Calculated properties

According to r2SCAN+rVV10, a cluster of 4 Co atoms on α-cristobalite SiO2(101) with 4.9 surface F per nm² (most stable configuration found, no reaction with the surface) (remark: this method missed its lab check; rests on an intact structure that is metastable against reacting with the surface) has an average adatom–adatom binding energy per atom of the cluster, isolated-adatom reference (positive = attractive) of 1.86 eV, a detachment energy of one atom to an isolated adatom of 2.81 eV, a cluster binding energy per atom with respect to atoms in vacuum (> 0 if bound) of 2.14 eV and a fragmentation energy, N → 2 + 2 atoms, both fragments adsorbed of 2.81 eV.
According to binary-encounter-Bethe (BEB) theory on Hartree-Fock orbitals with an ωB97M-V threshold, gaseous CH3CF2 (name: 1,1-difluoroethyl radical) has a maximum total ionisation cross section by electron impact of 6.15 Å².